Calculated properties

Formula	System	Functional	Remark	Oxygen-17 quadrupolar coupling C_Q [MHz]
amorphous InGaZnO4 (cooled at 270 K/ps)	O atom (bonded to 2 In and 1 Zn; 2.87 Å from the defect) at an O vacancy holding one H (charge +1; as H on metal; the missing O was bonded to 1 In, 1 Ga and 2 Zn; nearest metals Ga at 1.9 Å, Zn at 2.4 Å, Zn at 2.5 Å, In at 2.8 Å and Ga at 3.3 Å)	HSE06 on r2SCAN geometries	such values missed their lab check; a learned potential made the glass	4.53